Computed values

lithium strontium antimonide LiSrSb (P4/nmm, no. 129)
functional: DFT-r2SCAN
computed band gap: 1.09 eV